DFT (PBEsol) run on Al substituting for Co at the coincidence interface of Si-terminated CoSi2(111) with N-terminated WC-type TaN(0001), one solute atom per 0.86 nm², matched at 7:12 surface cells, rotated by 10.9°, TaN strained by -2.2% and -2.2% (remark: not checked against measurements; an idealized interface, with no sites tried inside the TaN; a lower structure may exist; the clean interface may be only metastable) finished: E_seg,min (from a substitutional site in bulk CoSi2, negative if bound) = -2.29 eV
DFT (r2SCAN) run on InGaZnO4 in the amorphous state, O atom (bonded to 3 In and 1 Zn; 3.87 Å from the defect) at an O vacancy (charge 0; the missing O was bonded to 1 In and 3 Zn; nearest metals Zn at 1.7 Å, Zn at 1.9 Å, In at 2.0 Å, Zn at 2.5 Å and Ga at 3.5 Å) (remark: not checked against measurements; a learned potential made the glass; it may ionize in a larger cell; with the core hole its sign may differ) finished: initial-state O 1s core-level shift (CLS) from the mean O binding energy in the defect-free film = -0.26 eV, initial-state chemical shift of the O 1s XPS binding energy from the same atom's defect-free value = 0.06 eV
rev-vdW-DF2 run on decomposition of chemisorbed or physisorbed CH3C(CH)NCCHN to surface-bound CH3C(C)NCCHN and H on Al/Co-terminated CoAl(110) (remark: not checked against measurements) finished: reaction energy E_rxn, non-interacting separate adsorbates = -0.30 eV
r2SCAN-D4//ωB97X-D3(BJ) run on the product complex of the gas-phase ligand exchange Pt(acac)2 + AlH(CH3)2 → PtH(acac) + Al(acac)(CH3)2, singlet; acac: acetylacetonate (remark: not checked against measurements) finished: ΔH_298 with respect to the isolated reactants = -280.7 kJ/mol
DD-PBE0 on HSE06 geometries run on monoclinic HfO2, H_i-Al_Hf pair, charge +1, spin 1/2, about C1 symmetry, nucleus: Al with 6 O at 1.87 to 2.18 Å, part of the defect, 2.93 Å from the atom with the most spin (remark: a lower, rearranged state exists) finished: aluminum-27 nuclear quadrupole coupling eQV_zz/h = 6.94 MHz, net unpaired spin inside the atomic Voronoi polyhedron = -0.003 electrons
optB88-vdW//r2SCAN+rVV10 run on NH2/NH3-terminated AlN(0001), with NH2 on 3/4 and NH3 on 1/4 of the topmost Al atoms, MoO2Br2 adsorbed, 1.00 nm² cell (remark: not checked against measurements; includes a surface proton's move; the polar slab has an unscreened field) finished: non-dissociative adsorption energy (negative if bound) = -0.72 eV
ωB97M-V//r2SCAN+rVV10 with a CCSD(T) cluster correction run on Si(100)-(2×1), with one Cl on each dimer atom, etch step (*Si)SiCl3 → *SiCl + SiCl2(g) (SiCl2 leaving; once the site has reacted with 2 HCl), 1.18 nm² cell (remark: r2SCAN+rVV10 missed its lab check on desorption; includes the strain of a crowded layer) finished: reaction energy to the separated products = 1.37 eV, product desorption energy = 0.38 eV
ωB97X-D3(BJ) run on gas-phase addition reaction of MoO2I2 with SiH2Cl2 giving MoO(SiH2ClO)ClI2 finished: Hirshfeld charge of Mo in the first reactant = 0.75 e, reacting Si-Cl bond distance in reactant 2 = 2.04 Å, Si–Cl Mayer bond order in the second reactant (reacting bond) = 1.18, Si Hirshfeld charge (reactant 2) = 0.35 e
r2SCAN+rVV10 run on α-quartz SiO2(0001) with a geminal silanol surface concentration of 9.7 × 10¹⁴ cm⁻², C atom (in CH2O; bonded to 2 H and O, and to O of the surface) of reacted HCHO (turned into CH3O2 (with OH from the slab, on Si)), coverage 0.70 per nm² (remark: other products may be lower) finished: d(C–H) = 1.09 Å, d(C–O) = 1.44 Å, distance from adsorbate C to the bonded surface O atom = 1.38 Å, height along the surface normal, measured from the adsorbate-free slab's topmost heavy atom = 1.3 Å
harmonic transition-state theory on rev-vdW-DF2 run on the reaction Ti(N(CH3)2)2Cl2* → Ti(N(CH3)2)2Cl* + Cl* on N/Ti-terminated TiN(100) (remark: this method missed its lab check on barriers) finished: lg(k_fwd/s⁻¹) at 200 °C = 1.8, lg(k_fwd/s⁻¹) at 300 °C = 3.9, lg(k_fwd/s⁻¹) at 400 °C = 5.3, log10 of the reverse rate constant in s⁻¹ at 300 °C, per site at unit coverages = 10.1, log10 of the probability of reaction per surface impingement from the gas at 300 °C = 0.0
ωB97X-D3(BJ) run on gaseous RuH(CO)4⁻, singlet, anion of: tetracarbonylhydridoruthenium finished: Hirshfeld charge of the ruthenium atom = 0.07 e, Hirshfeld charge of the hydrogen atom = -0.12 e, Hirshfeld q_min(CO ligand) = -0.25 e, most positive Hirshfeld fragment charge of any coordinated CO = -0.20 e
r2SCAN+rVV10 run on bare TiSi2(001) in the C54 phase, reaction Ru(cymene)(chd) → Ru(chd)* + cymene* (Ru(cymene)(chd) = (1,3-cyclohexadiene)(p-cymene)ruthenium), 1.57 nm² cell (remark: this method missed its lab check on barriers; a higher saddle may lie on the way; a lower path may exist; other bonds change too; the saddle covers only part of the step; the saddle may be that of another motion; the slab has a lower form) finished: ΔETS (vs. separated reactants) = -2.11 eV
harmonic transition-state theory on r2SCAN+rVV10//rev-vdW-DF2 run on adsorbed HCl + adsorbed O → adsorbed OH + adsorbed Cl over Ru(0001) (remark: the same calculation in rev-vdW-DF2 missed its lab check on barriers; a lower minimum lies just before the saddle) finished: log10 of the forward rate constant in s⁻¹ at 200 °C, per site at unit coverages = 12.9, log10 of the forward rate constant in s⁻¹ at 300 °C, per site at unit coverages = 12.7, log10 of the forward rate constant in s⁻¹ at 400 °C, per site at unit coverages = 12.5
r2SCAN on r2SCAN+rVV10 geometries run on amorphous SiOCN with 11% H (modelled as Si40O40N18C10H14), reaction Si-O + H2O → Si-OH + H-O of one molecule with one Si-O bond, at one 1.63 Å bond picked as typical, with the attacked Si bonded to 2 O, 1 N and 1 C, and the leaving O to 2 Si at an angle of 126° to the bond (remark: not checked against measurements; the glass is a bond-switching model) finished: energy of the pre-reaction complex relative to the gas-phase molecule and the bare glass = -0.59 eV
ωB97M(2)//PBE0-D3(BJ) run on the gas-phase reaction BCl3(CO) → BCl3 + CO (remark: this method missed its lab check) finished: reaction enthalpy for bond cleavage at 298 K = -18.4 kJ/mol
DFT (r2SCAN) run on amorphous Ga-Zn oxide (Ga:Zn = 1:5), O atom (bonded to 1 Ga and 3 Zn; 3.86 Å from the defect) at interstitial H (charge +1; as a hydroxyl; nearest metals Zn at 2.4 Å, Zn at 2.4 Å, Zn at 2.6 Å, Zn at 2.8 Å and Zn at 2.8 Å) (remark: such values missed their lab check; a learned potential made the glass; includes a lasting rearrangement of the glass) finished: NQCC C_Q for ¹⁷O = 2.70 MHz, asymmetry ηQ of the quadrupole coupling tensor = 0.11
DFT (PBEsol) run on monoclinic (P21/c) ZrO2 with Te on 6.25% of the cation sites, stress-free, one quasi-random Zr30Te2O64 cell (remark: not checked against measurements) finished: smallest pseudocubic lattice constant = 5.148 Å, median of the three pseudocubic lattice parameters = 5.214 Å, maximum pseudocubic lattice parameter = 5.326 Å
optB88-vdW on rev-vdW-DF2 geometries run on β-Si3N4(0001) surface bearing 6.0 OH and 6.0 NH per square nanometer, ordered monolayer of the silanetriol C6H8O3Si (O-H* + R-Si(OH)3 → O-Si(OH)2R* + H2O, R = phenyl), 4 molecules per nm², 2 per cell (remark: not checked against measurements; the silanes aren't cross-linked) finished: per-molecule reaction energy ΔEr (from the uncoated surface and gaseous reactant, ΔEr < 0 favorable) = -1.03 eV
ωB97M-V/SMD//B3LYP-D4 run on Si–N bond-breaking step in wet etching of silicon nitride by aqueous HF (SiF-NH at one corner of a Si4(NH)6 cage cluster, H at the others), 3 further explicit waters, etchant at 1 mol/L, associative path (remark: this method missed its lab check) finished: complexation free energy at 25 °C (reactant complex minus separated reactants) = 19.7 kJ/mol, G_rel of the 1st TS (forming Si–F bond, 25 °C, zero at separated reactants) = 31.8 kJ/mol, ΔG for forming the first intermediate, an adduct, from the separate reactants at 25 °C = -50.1 kJ/mol, Gibbs free energy change from the separated reactants to the second intermediate, an adduct, at 25 °C = -45.1 kJ/mol, Gibbs free energy of the product complex relative to the separated reactants at 25 °C = -119.7 kJ/mol
DFT (r2SCAN) run on ruthenium atom replacing nickel at the Σ3 [1-10](111) symmetric tilt grain boundary in NiAl of CsCl type, substituting for Ni 1.2 Å from the boundary plane, one solute atom per 0.57 nm² (remark: not checked against measurements) finished: E_seg relative to a substitutional site in bulk NiAl (negative if bound) = 0.64 eV
RPBE//r2SCAN+rVV10 run on bare Cu(111) surface, reaction nPrCOOH → C4H7O2* + H* (by O-H scission; nPrCOOH = butanoic acid), 0.88 nm² cell (remark: r2SCAN+rVV10 missed its lab check on barriers) finished: activation energy from the adsorbed state = 0.95 eV, ΔETS (vs. separated reactants) = 1.21 eV
HSE06 on r2SCAN geometries run on amorphous In-Ga-Zn-O (In:Ga:Zn = 1:1:2), H atom (neighbours Ga at 1.66 Å (which has 4 O), In at 2.17 Å (4 O); nearest O at 2.38 and 2.51 Å) at an O vacancy holding one H (charge 0; as H on metal; the missing O was bonded to 2 Ga and 1 Zn; nearest metals Ga at 1.9 Å, Zn at 2.5 Å, Ga at 2.7 Å, Zn at 3.1 Å and Zn at 3.2 Å) (remark: a learned potential made the glass; this form is never the stable one in HSE06) finished: s-channel spin population in the atom's projector augmented-wave sphere = 0.003 electrons
r2SCAN+rVV10 + transition-state theory with a kT/h prefactor run on normal Ga-O bond near the interface of a-HfO2 on a-InGa3Zn2O8, 2.2 Å into the amorphous InGa3Zn2O8 from interface 1, total charge 0, reaction: Ga-O + H2O → Ga-OH + H-O (remark: one path at one site in one model; may include a change elsewhere in the stack; not checked against measurements) finished: log10 of the zero-point-energy-corrected forward reaction frequency in Hz (s⁻¹) at 125 °C = 6.0, log10 of the zero-point-energy-corrected forward reaction frequency in Hz (s⁻¹) at 400 °C = 9.1, decadic logarithm of the ZPVE-corrected rate constant of the reverse reaction in s⁻¹ at 125 °C = 6.3, decadic logarithm of the ZPVE-corrected rate constant of the reverse reaction in s⁻¹ at 400 °C = 9.2
HSE06 on r2SCAN geometries run on amorphous In2O3, H atom (of a hydroxyl; nearest O at 0.970 and 2.21 Å; its O has In at 2.31 Å (which has 6 O), In at 2.32 Å (6 O), In at 2.49 Å (6 O)) at interstitial H (charge -1; as a hydroxyl; nearest metals In at 2.6 Å, In at 2.7 Å, In at 2.7 Å, In at 2.8 Å and In at 2.9 Å) (remark: such values missed their lab check, which had only other elements; a learned potential made the glass; it may ionize in a larger cell; metals trap two of the electrons, and in HSE06 such forms are almost never as stable as charge +1) finished: quadrupolar coupling C_Q(²H) = 0.291 MHz, asymmetry ηQ of the quadrupole coupling tensor = 0.03
HSE06 on r2SCAN geometries run on amorphous indium-zinc oxide (1:3 In:Zn), Zn atom (bonded to 4 O at 1.92 to 2.03 Å) (the higher in coupling of 2 such), defect-free, quenched sample 3 (remark: such values missed their lab check; a learned potential made the glass) finished: ⁶⁷Zn quadrupole coupling C_Q (eQV_zz/h) = 22.6 MHz
RPBE on rescaled r2SCAN geometries run on CoSi2 in Fm-3m, free-standing 0.75 nm thick (110) film, 4 atomic layers, with 5 Cl atoms/nm² adsorbed in an ordered layer on the top face (remark: this method missed its lab check on elements' work functions) finished: (Φ_top + Φ_bottom)/2 = 4.86 eV
B3LYP-D4/C-PCM run on second intermediate in the aqueous cleavage of the Si-Si bond of Si(SiH3)F2-SiH3 (a cluster model of silicon) by HF2⁻ with NH4⁺, 3 further explicit waters, etchant at 1 mol/L, its parts already together, associative path; at this point: with the bond broken and a new group on the center finished: internuclear distance of the scissile Si–Si bond to the leaving group = 4.089 Å
DFT (r2SCAN) run on NbRuP in Pnma, r2SCAN structure, axes b < a < c finished: a-axis ρ₀λ figure of merit in the constant-mean-free-path approximation = 37.3 ×10⁻¹⁶ Ω m², resistivity–mean free path product for transport along b, constant-λ approximation = 32.2 ×10⁻¹⁶ Ω m², resistivity–mean free path product for transport along c, constant-λ approximation = 64.7 ×10⁻¹⁶ Ω m², ρλ product (constant mean free path, from the direction-averaged conductivity) = 40.9 ×10⁻¹⁶ Ω m²
PBEsol ΔSCF on r2SCAN geometries run on (010)-oriented monoclinic HfO2 between two (001)-oriented TiN electrodes, Ti atom (bonded to 1 H at 1.92 Å and 5 N at 2.01 to 2.14 Å; bonded to the added H; in the electrode's outer plane) at H on O's site (1.8 Å into the monoclinic HfO2(010) from the electrode's outer plane) in a stack (remark: atoms' shifts narrowly missed their lab check; one small model of the interface; the stack has a lower, rebuilt form) finished: Ti 2p CLS vs. the same atom with the defect absent = -0.30 eV, initial-state component of the Ti 2p CLS vs. the same atom in the defect-free cell = -0.39 eV, final-state relaxation contribution to the Ti 2p BE shift vs. the same atom with no defect = 0.09 eV
scalar-relativistic r2SCAN run on free pair of neutral tin and gold atoms, lowest electronic state found, classical scattering by the repulsive part of the potential, Sn striking Au at rest, by laboratory energy (remark: not checked against measurements) finished: nuclear stopping cross-section εn at an incident energy of 160 eV = 433 eV Å², nuclear stopping cross-section εn at an incident energy of 481 eV = 861 eV Å², nuclear stopping cross-section εn at an incident energy of 1603 eV = 1650 eV Å², nuclear stopping cross-section εn at an incident energy of 4808 eV = 2790 eV Å²
r2SCAN+rVV10 with PBEsol's Born charges and ε∞ run on rutile-structured TiO2, (101) film clamped to the lattice of IrO2, space group P21/c, the ideal rutile cell's axes, single domain at 0 K and fixed strain (remark: this method missed its lab check; functionals disagree over twofold along one direction; undoped rutile TiO2 comes out much too soft) finished: directionally averaged static relative permittivity εr = 249, out-of-plane static dielectric constant = 331, static κ along the a axis = 260, static permittivity in the b direction = 166, static εr along c = 321
DFT (r2SCAN) run on NiSi in Pnma, self-supporting film (orientation (010), thickness 0.67 nm), 4 atomic layers, with 3.5 F atoms/nm² adsorbed in an ordered layer on the top face finished: adsorbate height h_F measured from the film's topmost atom = 1.48 Å, shortest F–Si adsorbate–substrate distance = 1.62 Å